First-principles data

Q: What does r²SCAN+rVV10 give for the potassium terbium thorium selenide K3Tb3ThSe8 (space group R-3m)?
A: The distance to the next valence band is 0.00 eV.

Task: estimate the HSE06 hybrid DFT result for the yttrium manganese ruthenium germanide YMnRuGe2 (space group I-4m2).
Answer: computed band gap 0.0 eV

Task: estimate the r²SCAN+rVV10 result for the calcium actinium thallium nitride CaAc2TlN (space group P4/mmm).
Answer: electrons per atom (filled shells, Tl 6p) 2.4, band centre from the Fermi level (filled shells, Tl 6p) -1.04 eV, electrons per atom (filled shells, N 2p) 4.1 and band centre from the Fermi level (filled shells, N 2p) -2.78 eV

Task: estimate the r²SCAN+U result for NaPuF4 (space group P4/mmm).
Answer: mean Bader charge (Na) 0.92 e, mean Bader charge (Pu) 2.33 e and mean Bader charge (F) -0.81 e

Q: What does r2SCAN meta-GGA give for the 99Ru Mössbauer spectrum of nickel ruthenium antimonide NiRu3Sb8 (space group P2/m)?
A: The mean isomer shift against Ru metal is -0.56 mm/s.

Q: What does r²SCAN+rVV10 shifted to the HSE06 gap give for C2H8AgAsF6N2 (space group Pnma)?
A: The onset of direct absorption at 1 per μm is 4.39 eV, the computed onset above band gap is 0.23 eV, the onset of direct absorption at 10 per μm is 4.68 eV, the direct absorption at 589 nm is 0.00 per μm and the efficiency of an ideal solar cell 0.5 μm thick by direct absorption is 0.0 %.

Q: What does r2SCAN meta-GGA give for CaAu10Zn2 intermetallic (space group Fmmm)?
A: The interband ε2 (0.5 eV) is 126, the interband ε2 (0.75 eV) is 66, the interband ε2 (1 eV) is 43, the interband ε2 (1.25 eV) is 34, the interband ε2 (1.5 eV) is 21 and the interband ε2 (2 eV) is 10.

Task: estimate the r²SCAN+rVV10 result for C32H20B2F20P2 (space group P-1).
Answer: mean Bader charge (C) 0.25 e, mean Bader charge (H) 0.04 e, mean Bader charge (B) 1.43 e, mean Bader charge (P) 0.87 e and mean Bader charge (F) -0.67 e

Task: estimate the r²SCAN+rVV10 result for the aluminum bismuth arsenide Al2BiAs (space group I-42d).
Answer: electron density of states mass 0.22 m_e, effective density of conduction states at 300 K 2.6e+18 per cm³, distance to the next conduction band 0.00 eV, hole mass 0.44 m_e, hole density of states mass 0.59 m_e and effective density of valence states at 300 K 1.1e+19 per cm³

Task: estimate the r2SCAN meta-GGA result for Pd4Ag3Al intermetallic (space group I4/mmm).
Answer: resistivity times mean free path along worst axis 16.4 ×10⁻¹⁶ Ω m²

Task: estimate the r²SCAN+rVV10 result for La2GaBi4 intermetallic (space group P-4m2).
Answer: mean Bader charge (La) 1.46 e, mean Bader charge (Ga) -0.16 e and mean Bader charge (Bi) -0.69 e

Task: estimate the r²SCAN+SOC result for the sodium lutetium chromium oxide NaLuCr2O8 (space group I-4m2).
Answer: valence spin splitting 0.00 meV and conduction spin splitting 0.00 meV

Q: What does r2SCAN meta-GGA give for TaZn2 intermetallic (space group Fd-3m)?
A: The states at Fermi level with spin-orbit coupling is 0.40 per eV per atom and the cohesive energy with spin-orbit coupling is 3.64 eV/atom.

Q: What does r2SCAN meta-GGA give for Sc6Ru5 intermetallic (space group Immm)?
A: The nearest neighbours (Sc–Ru) is 2.71 Å.

Q: What does r²SCAN+rVV10 give for the thallium gallium protactinium chloride TlGaPaCl6 (space group P-31c)?
A: The energy above hull is 78 meV/atom, the cohesive energy is 3.94 eV/atom, the density is 4.02 g/cm³ and the formation energy with spin-orbit coupling is -1.677 eV/atom.

Q: What does HSE06 hybrid DFT give for Cm5Nb2O12 (space group C2/m)?
A: The computed band gap is 1.6 eV.